{"compound": "YRu2Hg3", "space_group": "P6/mmm", "method": "PET-OMat-S (machine-learned potential)", "average volume per atom [Å³ per atom]": 21.1}
{"compound": "MgPdO3", "space_group": "P6_3/mmc", "method": "r2SCAN", "computed Eg (direct) [eV]": 1.734}
{"compound": "GeIn2S4", "space_group": "I-4m2", "system": "using the GeBi2S4 cell parameters", "method": "optB88-vdW", "near-Fermi-level density of states (DOS, window half-width ≈ 0.2 eV) [states/eV per atom]": 0.255}
{"compound": "LiLuS2", "space_group": "R-3m", "system": "-4.5% (0001) biaxial strain, out-of-plane dimension fixed", "method": "LDA", "hole conductivity effective mass (directional harmonic mean) [m0]": 0.478, "strain energy per atom [meV/atom]": 46.23, "direction-averaged in-plane stress σip (positive for tension) [GPa]": -9.490}
{"compound": "alpha-gallium oxide", "space_group": "R-3c", "system": "+2.4% (10-10) biaxial strain, out-of-plane dimension fixed", "method": "HSE06", "avg. NN distance rNN [Å]": 1.946, "minimum distance from O to its nearest neighbors [Å]": 1.941, "distance from O to its farthest first-shell neighbor [Å]": 2.134}
{"compound": "NaAlSiS4", "space_group": "I-4", "method": "PBEsol", "average volume per atom [Å³ per atom]": 23.2}
{"compound": "Pt2Al", "space_group": "Pnma", "system": "+1% equibiaxial strain in (100)", "method": "PET-OMat-S (machine-learned potential)", "average volume per atom [Å³ per atom]": 15.1}
{"compound": "TiRhPtCu", "space_group": "Pmmm", "system": "pressurized to 6 GPa", "method": "PBEsol", "average volume per atom [Å³ per atom]": 13.3}
{"compound": "Pd2Co3In3", "space_group": "P-62m", "method": "PBEsol", "average volume per atom [Å³ per atom]": 16.0}
{"compound": "Co", "space_group": "Cmcm", "system": "spins ferromagnetic", "method": "r2SCAN", "magnetic moment [μB per atom]": 1.80, "measured": "Co (phase not stated): saturation moment per atom 1.72 μB (saturation, low temperature)"}
{"compound": "SiC2N4", "space_group": "Pn-3m", "system": "+2.4% equibiaxial strain in (111)", "method": "PBEsol", "strong-absorption onset (α = 10 μm⁻¹) [eV]": 4.312, "reflectance at 589 nm [%]": 8.164, "refractive index at a wavelength of 589 nm": 1.800, "extinction coefficient κ (λ = 589 nm)": 0.000, "refractive index at a wavelength of 193 nm": 1.212, "extinction coefficient κ (λ = 193 nm)": 1.181}
{"compound": "Ti5Ru3", "space_group": "Im-3m", "method": "PET-OMat-S (machine-learned potential)", "remark": "without LO-TO splitting", "top zone-centre optical mode [cm-1]": 311}
{"compound": "BaSnCl4", "space_group": "P4/mmm", "method": "HSE06", "computed Eg (direct) [eV]": 4.551, "G_VRH [GPa]": 10.06, "Hill-averaged Young's modulus [GPa]": 27.58, "elastic stiffness c11 [GPa]": 51.35, "elastic stiffness c12 [GPa]": 32.75, "elastic stiffness c13 [GPa]": 21.55}
{"compound": "Cr2Pt3", "space_group": "I4/mmm", "method": "WC", "remark": "doubtful", "magnetic moment [μB per atom]": 0.20}
{"compound": "MnNi6Zn", "space_group": "P-6m2", "system": "uniaxially strained by -2.4% along [1-100]", "method": "PBEsol+DMFT", "maximum dynamically screened moment of a d shell in the paramagnetic state [μ_B]": 3.430, "highest instantaneous on-site magnetic moment of the d electrons [μ_B]": 3.612}
{"compound": "C2H6N4O2", "space_group": "P21/c", "method": "LDA", "remark": "doubtful: it includes the strain energy of another functional's geometry", "formation energy per atom [eV/atom]": -0.63}